At the GGA-PBEsol level, ordered AlP0.5As0.25Sb0.25 (#25) shows a cell volume per atom of 23.0 Å3/atom.
At the DFT-LDA level, YSiGeNbO8 (#119) shows a Debye temperature from elastic wave velocities of 635.4 K.